crystal & case & method & remark & C_Q (e²qQ/h) of ⁷¹Ga [MHz] \\
\hline
amorphous InGaZnO4 quenched at 3 K/ps & Ga atom (bonded to 6 O at 1.95 to 2.05 Å), pristine, quenched model 5 & LAK on r2SCAN geometries & such values missed their lab check; a learned potential made the glass; the sign means little, as η is near 1 & -7.5 \\